According to r2SCAN+rVV10, the band of the bend of OH bonded to Ga and In (the 2nd highest in wavenumber of 3 such; one mode per cell) at the reacting site before the step O-H* + AlMe3 → O-AlMe2* + CH4 on a-InGaZnO$_{4}$ surface at a coverage of 6.9 OH/nm² (cell covering 1.2 square nanometres) (remark: such values missed their lab check in r2SCAN+rVV10; one small patch, and a learned potential made the glass) has a ν̃_harm of 948 cm-1 and a ν̃_harm with H replaced by ²H of 715 cm-1.

At the r²SCAN level, a Fe dopant on a Hf site in HfN (hafnium nitride) (Fm-3m) shows a Bader charge on Fe of 0.99 e, an atomic magnetic moment of iron of 3.06 μB, a relaxation volume ΔV$_{rel}$ of -2.3 Å3 and a minimum Fe-N distance of 2.30 angstrom.

According to PBEsol on HSE06 geometries, a Ga–Ga defect pair (Ga$_\text{Mg}$–Ga$_\text{Mg}$) in MgO (magnesium oxide) (charge -1, spin 1/2, about C2h symmetry, nucleus: Mg with 6 O at 2.07 to 2.12 Å, 4.23 Å from the atom with the most spin, mean of 2 alike) (remark: this charge is never the stable one; the isotropic part lacks core polarization) has an isotropic hyperfine constant a(²⁵Mg) of -2.65 MHz and a b(²⁵Mg) = (A∥ − a)/2 of -0.19 MHz.

According to RPBE//rev-vdW-DF2, the reaction BHF2* → BHF* + F* on Rh(100) (remark: the path may rise further; only an estimate, as no saddle converged; further bonds break past the saddle; the top lies below the separated reactants or products) has a reaction barrier measured from the adsorbed reactant of 0.07 eV and a transition-state energy referenced to the vapour-phase reactant of 0.11 eV.

According to r2SCAN molecular dynamics, the recoil ejection of AlF from the surface of F/Al(100) at a coverage of 9.4 atoms/nm² (individual trajectory after a 10.63 eV surface-normal kick toward the vacuum on AlF as a whole, linked to the slab by 4 Al–F bonds, its Al located 2.09 Å below the uppermost atom, 1.27 nm² cell at 0 K) (remark: may be off, as the trajectory didn't conserve energy well) has a polar emission angle of AlF$_{2}$ on clearing the surface of 49 deg, a translational kinetic energy of AlF$_{2}$ parallel to the surface at the moment of escape of 0.50 eV, a rovibrational kinetic energy of AlF$_{2}$ as it clears the surface of 0.30 eV, a slab kinetic energy at the moment of AlF$_{2}$ escape of 1.51 eV and a max. displacement in the slab as the AlF$_{2}$ group gets clear of 1.85 angstrom.

According to r²SCAN, Ni substituting for Al at the Σ5 (310)[001] symmetric tilt grain boundary in L12 Al3Sc (one solute atom per 1.06 nm²) (remark: not checked against measurements) has an E$_{seg}$ at the most stable segregation site, relative to a substitutional site in bulk Al$_{3}$Sc (negative if bound) of -1.19 eV.

According to HISS, W on Si's site near the interface of SiO2 on Si(001) (model 3) (1.4 Å into the amorphous SiO2 from interface 2, at a site bonded to 4 O) (remark: one site in one model; the same calculation in HSE06 missed its lab check) has an E(+1/0) − E$_{V}$, with E$_{V}$ of Si of 0.36 eV.

According to ωB97M-V//ωB97X-D3(BJ), the gas-phase protolysis MoCp2Cl2 + HI → MoCpCl2I + CpH (remark: this method missed its lab check on activation energies) has an enthalpy of the activated complex at 298 K relative to the separated-reactant asymptote (triplet route, elementary step 1 of 2) of 145.1 kJ mol⁻¹.

According to LDA, P21/c Hf$_{0.5}$Zr$_{0.5}$O$_{2}$ co-doped with 3.12% Sc on the cation sublattice and 1.56% F on the anion sublattice (zero pressure, one Zr$_{16}$Hf$_{15}$ScO$_{63}$F SQS) has an orientationally averaged static dielectric constant, clamped cell of 18.3, a lowest principal clamped static permittivity ε^S of 15.0, a middle principal static relative permittivity at fixed strain of 19.0 and a greatest principal value of the static relative permittivity tensor at zero strain change of 20.8.

At the DD-PBE0 on HSE06 geometries level, a H–Zn defect pair (H$_\text{i}$–Zn$_\text{Sn}$) in cassiterite (SnO$_{2}$) (charge 0, spin 1/2, about C1 symmetry, nucleus: Sn with 6 O at 2.05 to 2.08 Å, 4.85 Å from the atom with the most spin) shows a net spin within the atom's Voronoi cell of 0.000 electrons.

According to r2SCAN ΔSCF on r2SCAN+rVV10 geometries, a surface Zn atom (bonded to 2 F and O, and to Cl of the adsorbate; 1.3 Å below the adsorbate-free surface's top heavy atom) beside reacted HCl (split into Cl (on Zn) and H (on O)) on fluorinated wurtzite ZnO(10-10), with 11.9 F per nm² (coverage 0.75 per nm²) (remark: its lab check passed, but had no case like this; the surface is metastable, as it has a lower form; other products may be lower) has a Zn 2p3/2 BE shift from the substrate signal of 0.96 eV, an initial-state Zn 2p3/2 chemical shift referenced to the substrate signal of 0.36 eV and a Zn 2p3/2 XPS shift due to final-state effects, measured from the substrate's own peak of 0.60 eV.

According to HSE06 ΔSCF on r2SCAN+rVV10 geometries, a surface N atom (bonded to 2 Si, and to Si of the adsorbate; 0.3 Å below the adsorbate-free surface's top heavy atom) beside reacted Si2Cl6 (split into Cl4Si2 (on N and Si) and 2 × Cl (on Si)) on bare (0001) β-Si$_{3}$N$_{4}$ (adsorbate coverage of 0.67 per nm²) (remark: its lab check passed, but had no case like this; the surface is metastable, as it has a lower form; other products may be lower) has a N 1s BE (vs. E$_{vac}$ of the adsorbate-free surface, one-point calibration to experiment) of 403.13 eV and a N 1s BE shift from the substrate signal of 0.47 eV.

According to rev-vdW-DF2, splitting of AlH(CH$_{3}$)Cl* into AlHCl* + CH$_{3}$* on the mixed aluminum/ruthenium-terminated RuAl(110) surface (remark: this method missed its lab check; only an estimate, as no saddle converged) has a reaction barrier measured from the adsorbed reactant of 0.24 eV and a transition-state energy referenced to the vapour-phase reactant of -2.67 eV.

At the r2SCAN+rVV10 level, a short-circuited IrO$_{2}$(100)/Hf$_{0.5}$Zr$_{0.5}$O$_{2}$(001)/IrO$_{2}$(100) capacitor with a polar Pca2_1 film and O-terminated electrodes (8 cation planes thick, ordered alloy, rutile IrO2 strained to fit the film, abrupt single-domain model, polarization counted from cubic fluorite, with 1/2 O removed and 1/2 F added for each outermost cation at its top interface, polarized away from the top interface, at the interface that the polarization points toward) (remark: not checked against measurements; the film reconstructed here) shows an O(film)–Ir(electrode) contacts per unit interface area of 7.6 per nm², a minimum O(film)–Ir(electrode) interatomic distance d$_{min}$ of 1.91 angstrom, an average O(film)–Ir(electrode) contact distance of 2.03 angstrom, a Hf(film)–O(electrode) contacts per unit interface area of 5.0 per nm², a minimum Hf(film)–O(electrode) interatomic distance d$_{min}$ of 2.03 angstrom and an average Hf(film)–O(electrode) contact distance of 2.12 angstrom.

At the PBEsol ΔSCF on r2SCAN+rVV10 geometries level, a B atom (bonded to 3 Cl, and to O of the surface) of intact adsorbed BCl3 on HfO$_{2}$(001) (monoclinic, aminated, 3.8 bridging NH$_{2}$ + 3.8 bridging OH per nm²) (adsorbate coverage of 0.95 per nm²) (remark: not checked against measurements; the surface is metastable, as it has a lower form) shows a B 1s binding energy shift relative to B bonded to 3 Cl in gas-phase BCl$_{3}$ of -2.68 eV.

At the transition-state theory on PBE0-D3(BJ) on r2SCAN+rVV10 geometries level, one H2 molecule in GeSe$_{2}$ (amorphous) (remark: not checked against measurements; a learned potential made the glass; uncertain by an order of magnitude or more; a real film may be far more permeable) shows a log10 of the permeability coefficient in mol/(m·s·Pa) at infinite dilution and 25 °C, median over 5 simulation cells of -17.5, a log10 of the permeability coefficient in mol/(m·s·Pa) at infinite dilution and 200 °C, median over 5 simulation cells of -15.6 and a log10 of the permeability coefficient in mol/(m·s·Pa) at infinite dilution and 400 °C, median over 5 simulation cells of -14.5.

At the HISS level, Mg on In's site next to a vacancy of In in bixbyite In2O3 (Ia-3) (on the In site with 6 O neighbours at a mean 2.18 Å and the In site with 6 O neighbours at a mean 2.19 Å, net spin 0 μB at charge -2 and 1 μB at charge -3, in a metastable form at charge -2) (remark: one charge is never the lowest (negative U); the pair isn't bound at some charges) shows an offset ΔQ of the potential energy curve minima for charge states -2 and -3 of 7.65 amu^½ Å and a maximum displacement of any atom between the q = -2 and q = -3 geometries of 1.40 angstrom.

At the HSE06 level, a B–Al defect pair (B$_\text{Ga}$–Al$_\text{Ga}$) in GaN (gallium nitride) (charge +1, spin 1/2, about Cs symmetry, nucleus: Ga with 4 N at 1.93 to 2.05 Å, 5.21 Å from the atom with the most spin) shows a C$_{Q}$(⁶⁹Ga) of 24.7 MHz, a quadrupolar asymmetry parameter η$_{Q}$ of 0.04, a net spin within the atom's Voronoi cell of 0.001 electrons, a p-orbital spin population in the atom's PAW sphere of 0.001 electrons and an integrated d spin density inside the atomic PAW sphere of 0.001 electrons.

At the RPBE + harmonic transition-state theory on rescaled rev-vdW-DF2 geometries and vibrations level, outward C diffusion at the N-terminated (10-11) surface of ε-TaN (1.2 carbon atoms per square nanometer, reaching the best surface site from the best buried site no deeper than 2.15 Å) (remark: not checked against measurements; a host atom moved far off its site; metastable, as a structure with a displaced host atom lies lower; rough, as the saddle is mainly a motion of other atoms) shows a rate constant at 200 °C expressed as log₁₀(k/s⁻¹) of 0.7, a rate constant at 300 °C expressed as log₁₀(k/s⁻¹) of 2.8 and a rate constant at 400 °C expressed as log₁₀(k/s⁻¹) of 4.4.

According to HISS, near-interface Ga vacancy in a pseudomorphic In$_{0.5}$Ga$_{0.5}$As/InP(001) heterostructure (in In$_{0.5}$Ga$_{0.5}$As, 5.2 Å from interface 1, bonded to 4 As atoms) (remark: one site in one model; the defect moves or rebonds away from this site; not converged with the cell's size; the same calculation in HSE06 missed its lab check) has a disproportionation energy U_eff for 2 D^q → D^(q+1) + D^(q−1), q = +2 of -0.76 eV and a disproportionation energy U_eff for 2 D^q → D^(q+1) + D^(q−1), q = +1 of 1.52 eV.

According to r²SCAN, a Ga atom (bonded to 4 O; 3.86 Å from the defect) at interstitial H (charge -1; as a hydroxyl; nearest metals Ga at 2.2 Å, Ga at 2.3 Å, In at 2.7 Å, Ga at 3.3 Å and Ga at 3.6 Å) in indium gallium oxide (amorphous, 1 In per 5 Ga) (remark: not checked against measurements; a learned potential made the glass; the structure isn't a minimum in HSE06; it may ionize in a larger cell; metals trap two of the electrons, and in HSE06 such forms are almost never as stable as charge +1; without the cell's charged background, about 0.2 eV higher per unit of positive charge; with the core hole its sign may differ) has a Ga 1s BE shift (initial state only) vs. mean Ga BE of the defect-free film of 0.29 eV and an initial-state ΔBE(Ga 1s) vs. the same atom without the defect of -0.04 eV.

At the DD-RSH-CAM level, a vanadium dopant on an As site in As2 Se3 (C2/m) (at the 4i position with 6 Se nearest neighbours at 2.68 Å on average) (remark: less sure for a partly filled d or f shell; this method missed its lab check) shows an E(0/-1) - E$_{VBM}$ of 0.57 eV and an E$_{CBM}$ - E(0/-1) of 0.37 eV.

At the ωB97M-V without VV10//ωB97X-D3(BJ) level, gaseous TeCl(OSiMe3) (name: chloro(trimethylsiloxo)tellurium) (remark: not checked against measurements) shows a mean static electronic polarizability ⟨α⟩ of 17.5 Å3.

According to GGA-PBEsol, ZrO$_{2}$:(La,Nb) in the polar Pca2₁ phase, on 6.25% and 6.25% of cation sites respectively (coherent with the (001) plane of the polar phase at +2% biaxial strain, in its own most stable orientation, one SQS supercell (Zr$_{28}$La$_{2}$Nb$_{2}$O$_{64}$)) (remark: not checked against measurements) has a ΔE vs. polar Pca21 film of -9.2 meV per formula unit.

At the HSE06 ΔSCF on r2SCAN geometries level, an O atom (neighbours Zn at 2.03 Å (which has 5 O), In at 2.15 Å (5 O), In at 2.16 Å (6 O), In at 2.21 Å (5 O)) in amorphous In-Ga-Zn oxide (In:Ga:Zn = 5:1:6) (defect-free, quenched sample 5) (remark: not checked against measurements; a learned potential made the glass) shows an oxygen 1s core-level binding energy minus its mean value in the film without defects of 0.13 eV.

According to PBE0-D3(BJ)/SMD//B3LYP-D4, the aqueous cleavage of the Si-Ge bond of SiH(GeH3)(SiH3)-GeH3 (a cluster model of SiGe) by OH⁻ (3 further explicit waters, etchant at 1 mol/L, associative path) (remark: this method missed its lab check; ωB97M-V's barriers for Ge and SiGe are far above those from measured etch rates) has a ΔG‡(25 °C, largest rise from reactants or any earlier minimum) of 56.6 kJ mol⁻¹ and a common logarithm of the transition-state theory (TST) rate per bond per second in 1 molar etchant at 25 °C of 2.9.

At the rev-vdW-DF2 level, cleavage of SiCl$_{4}$* into SiCl$_{3}$* + Cl* on a NiSi$_{2}$(111) slab terminated by Si and pre-covered by 3.5 CH$_{3}$ per nm² (1.15 nm² of surface per periodic cell) (remark: the saddle is mainly another motion than the bond's breaking) shows a silicon-chlorine distance in the activated complex (bond being broken) of 2.18 angstrom, an imaginary frequency of the transition state (magnitude, rigid slab) of 34 cm-1, a transition-state net Bader charge of the adsorbate of -0.52 e and a ZPE correction to the forward barrier of -0.03 eV.

According to rev-vdW-DF2 with HSE06 band edges, a Be dopant on a Sb site in orthorhombic Sb$_{2}$Se$_{3}$ (Pnma) (at the 4c position, 6 × Se at ⟨d⟩ = 2.95 Å, Δμ = 0 for every species exchanged, relative to its elemental phase) (remark: not checked against measurements) has a midgap formation energy of -0.03 eV and an equilibrium charge state for a mid-gap Fermi level of -1 e.

At the r2SCAN with semicore states level, an O atom (bonded to 4 In at 2.22 to 2.47 Å) in indium zinc oxide (amorphous, 1 In per 2 Zn) (pristine structure from quench run 7) (remark: such values missed their lab check; a learned potential made the glass) shows a C_Q(¹⁷O) of -1.91 MHz.

According to HSE06, Na on Ga's site in β-Ga2O3 (C2/m) (on the Ga site with 6 O neighbours at a mean 2.00 Å, net spin 1 μB at charge -1 and 0 μB at charge -2) (remark: the carrier changes its orbital on the way; the host also self-traps holes; such barriers missed their lab check, and real ones can be far lower) has a Marcus barrier height for hole trapping at the defect with charge -2 of 0.02 eV.

At the RPBE level, C$_{2}$H$_{4}$/TiN(111) (Ti-terminated, clean) (molecular adsorption, coverage 1.08 nm⁻²) (remark: the same calculation in r2SCAN+rVV10 missed its lab check; the slab's magnetism is unchecked; at best metastable, as a reacted form is lower in r2SCAN+rVV10) shows a ΔE$_{ads}$ (negative means binding) of -1.69 eV.

At the optB88-vdW on rev-vdW-DF2 geometries level, an ordered monolayer of the silanetriol C10H7F17O3Si (O-H* + R-Si(OH)3 → O-Si(OH)2R* + H2O, R = 1H,1H,2H,2H-perfluorodecyl) on α-quartz SiO2(10-10) with 7.6 vicinal silanols per nm² (molecular coverage 2.55 nm⁻², 2 per periodic cell) (remark: not checked against measurements; the silanes aren't cross-linked) shows a SAM formation energy per molecule vs the unfunctionalized surface and gas-phase precursor (negative if exothermic) of -1.60 eV.